compound  space group  method  result
CsAl(NH2)4  P4/n  r2SCAN + SOC  valence-band spin splitting 0.00 meV; VB spin-splitting coefficient α 0.00 eV Å; conduction-electron spin splitting 0.00 meV; k-linear conduction-band spin-splitting coefficient 0.00 eV Å
La₂ZnNiO₆  C2/m, monoclinic  r2SCAN + SOC  valence-band spin splitting 0.00 meV; VB spin-splitting coefficient α 0.00 eV Å; conduction-electron spin splitting 0.00 meV; k-linear conduction-band spin-splitting coefficient 0.00 eV Å
BaLaAlO₄  P2₁/m, monoclinic  r2SCAN + SOC  valence-band spin splitting 0.00 meV; VB spin-splitting coefficient α 0.00 eV Å; conduction-electron spin splitting 0.00 meV; k-linear conduction-band spin-splitting coefficient 0.00 eV Å
ZrBr₂Cl₂  P2/c, monoclinic  r2SCAN + SOC  valence-band spin splitting 0.00 meV; VB spin-splitting coefficient α 0.00 eV Å; conduction-electron spin splitting 0.00 meV; k-linear conduction-band spin-splitting coefficient 0.00 eV Å
3R-WS₂  -  r2SCAN + SOC  valence-band spin splitting 0.00 meV; conduction-electron spin splitting 210 meV
Na6CdBr6Cl2  Fm-3m  r2SCAN + SOC  valence-band spin splitting 0.00 meV; VB spin-splitting coefficient α 0.00 eV Å; conduction-electron spin splitting 0.00 meV; k-linear conduction-band spin-splitting coefficient 0.00 eV Å
RbScPb  P4/nmm  r2SCAN + SOC  valence-band spin splitting 0.00 meV; VB spin-splitting coefficient α 0.00 eV Å; conduction-electron spin splitting 0.00 meV; k-linear conduction-band spin-splitting coefficient 0.00 eV Å
ordered Mg₀.₅Cd₀.₅S  C2/m, monoclinic  r2SCAN + SOC  valence-band spin splitting 0.00 meV; VB spin-splitting coefficient α 0.00 eV Å; conduction-electron spin splitting 0.00 meV; k-linear conduction-band spin-splitting coefficient 0.00 eV Å
CsPaAs₂  R-3m, rhombohedral  r2SCAN + SOC  valence-band spin splitting 0.00 meV; VB spin-splitting coefficient α 0.00 eV Å; conduction-electron spin splitting 0.00 meV; k-linear conduction-band spin-splitting coefficient 0.00 eV Å
KUO3I  P21/m  r2SCAN + SOC  valence-band spin splitting 0.00 meV; VB spin-splitting coefficient α 0.00 eV Å; conduction-electron spin splitting 0.00 meV; k-linear conduction-band spin-splitting coefficient 0.00 eV Å
K3Y2BiS6  C2/m  r2SCAN + SOC  valence-band spin splitting 0.00 meV; VB spin-splitting coefficient α 0.00 eV Å; conduction-electron spin splitting 0.00 meV; k-linear conduction-band spin-splitting coefficient 0.00 eV Å
LiBaYS₃  Cmcm, orthorhombic  r2SCAN + SOC  valence-band spin splitting 0.00 meV; VB spin-splitting coefficient α 0.00 eV Å; conduction-electron spin splitting 0.00 meV; k-linear conduction-band spin-splitting coefficient 0.00 eV Å
C₈H₁₅NO₂  P-1, triclinic  r2SCAN + SOC  valence-band spin splitting 0.00 meV; VB spin-splitting coefficient α 0.00 eV Å; conduction-electron spin splitting 0.00 meV; k-linear conduction-band spin-splitting coefficient 0.00 eV Å
ScSbSe3  P21/m  r2SCAN + SOC  valence-band spin splitting 0.00 meV; VB spin-splitting coefficient α 0.00 eV Å; conduction-electron spin splitting 0.00 meV; k-linear conduction-band spin-splitting coefficient 0.00 eV Å
Ca6AsP2Br3  C2/m  r2SCAN + SOC  valence-band spin splitting 0.00 meV; VB spin-splitting coefficient α 0.00 eV Å; conduction-electron spin splitting 0.00 meV; k-linear conduction-band spin-splitting coefficient 0.00 eV Å
C₈H₉NO₄S  P-1, triclinic  r2SCAN + SOC  valence-band spin splitting 0.00 meV; VB spin-splitting coefficient α 0.00 eV Å; conduction-electron spin splitting 0.00 meV; k-linear conduction-band spin-splitting coefficient 0.00 eV Å
KB₄O₆F  Cc, monoclinic  r2SCAN + SOC  valence-band spin splitting 2 meV; conduction-electron spin splitting 0.00 meV
K2Ni3Te4  Fmmm  r2SCAN + SOC  valence-band spin splitting 0.00 meV; VB spin-splitting coefficient α 0.00 eV Å; conduction-electron spin splitting 0.00 meV; k-linear conduction-band spin-splitting coefficient 0.00 eV Å
CsKSiSe3  C2/m  r2SCAN + SOC  valence-band spin splitting 0.00 meV; VB spin-splitting coefficient α 0.00 eV Å; conduction-electron spin splitting 0.00 meV; k-linear conduction-band spin-splitting coefficient 0.00 eV Å
K₂PO₂N  Cmcm, orthorhombic  r2SCAN + SOC  valence-band spin splitting 0.00 meV; VB spin-splitting coefficient α 0.00 eV Å; conduction-electron spin splitting 0.00 meV; k-linear conduction-band spin-splitting coefficient 0.00 eV Å
NaCaGeBr₅  C2/c, monoclinic  r2SCAN + SOC  valence-band spin splitting 0.00 meV; VB spin-splitting coefficient α 0.00 eV Å; conduction-electron spin splitting 0.00 meV; k-linear conduction-band spin-splitting coefficient 0.00 eV Å
YGaF₆  C2/m, monoclinic  r2SCAN + SOC  valence-band spin splitting 0.00 meV; VB spin-splitting coefficient α 0.00 eV Å; conduction-electron spin splitting 0.00 meV; k-linear conduction-band spin-splitting coefficient 0.00 eV Å
Cs3In2Cl9  R-3c  r2SCAN + SOC  valence-band spin splitting 0.00 meV; VB spin-splitting coefficient α 0.00 eV Å; conduction-electron spin splitting 0.00 meV; k-linear conduction-band spin-splitting coefficient 0.00 eV Å
C₃₂H₃₀N₄O₁₀  P-1, triclinic  r2SCAN + SOC  valence-band spin splitting 0.00 meV; VB spin-splitting coefficient α 0.00 eV Å; conduction-electron spin splitting 0.00 meV; k-linear conduction-band spin-splitting coefficient 0.00 eV Å
LiBiF₆  R-3, rhombohedral  r2SCAN + SOC  valence-band spin splitting 0.00 meV; VB spin-splitting coefficient α 0.00 eV Å; conduction-electron spin splitting 0.00 meV; k-linear conduction-band spin-splitting coefficient 0.00 eV Å
LiC₄PN₄F₂  Pbcm, orthorhombic  r2SCAN + SOC  valence-band spin splitting 0.00 meV; VB spin-splitting coefficient α 0.00 eV Å; conduction-electron spin splitting 0.00 meV; k-linear conduction-band spin-splitting coefficient 0.00 eV Å
Fr₂SnCl₄  I4/mmm, tetragonal  r2SCAN + SOC  valence-band spin splitting 0.00 meV; VB spin-splitting coefficient α 0.00 eV Å; conduction-electron spin splitting 0.00 meV; k-linear conduction-band spin-splitting coefficient 0.00 eV Å
Tl₂Ti₄O₉  C2/m, monoclinic  r2SCAN + SOC  valence-band spin splitting 0.00 meV; VB spin-splitting coefficient α 0.00 eV Å; conduction-electron spin splitting 0.00 meV; k-linear conduction-band spin-splitting coefficient 0.00 eV Å
Rb3LiTi7O16  P1  r2SCAN + SOC  valence-band spin splitting 0.00 meV; conduction-electron spin splitting 17 meV
ordered RbHg₀.₅Zn₀.₅F₃  Fm-3m, cubic  r2SCAN + SOC  valence-band spin splitting 0.00 meV; VB spin-splitting coefficient α 0.00 eV Å; conduction-electron spin splitting 0.00 meV; k-linear conduction-band spin-splitting coefficient 0.00 eV Å
BaSi(AsO₄)₂  C2/m, monoclinic  r2SCAN + SOC  valence-band spin splitting 0.00 meV; VB spin-splitting coefficient α 0.00 eV Å; conduction-electron spin splitting 0.00 meV; k-linear conduction-band spin-splitting coefficient 0.00 eV Å
SiO₂  P-1, triclinic  r2SCAN + SOC  valence-band spin splitting 0.00 meV; VB spin-splitting coefficient α 0.00 eV Å; conduction-electron spin splitting 0.00 meV; k-linear conduction-band spin-splitting coefficient 0.00 eV Å